{"formula": "Ca4Ag5Sn3", "sg": "Cm", "xc": "r2SCAN meta-GGA", "nearest neighbours (Ag–Sn) [Å]": 2.75, "nearest neighbours (Ag–Ag) [Å]": 2.77, "nearest neighbours (Ca–Ag) [Å]": 3.17}
{"formula": "NbScEu₂O₇", "sg": "Imma, no. 74", "xc": "r2SCAN meta-GGA", "nearest neighbours (Nb–O) [Å]": 1.97, "nearest neighbours (Sc–O) [Å]": 2.10, "nearest neighbours (Eu–O) [Å]": 2.22}
{"formula": "ScY₂", "sg": "I4/mmm, no. 139", "xc": "r2SCAN meta-GGA", "nearest neighbours (Y–Sc) [Å]": 3.44}
{"formula": "ordered Sr₀.₅Ca₀.₅Sn", "sg": "P4/mmm, no. 123", "xc": "r2SCAN meta-GGA", "nearest neighbours (Ca–Sn) [Å]": 3.45, "nearest neighbours (Sr–Sn) [Å]": 3.45}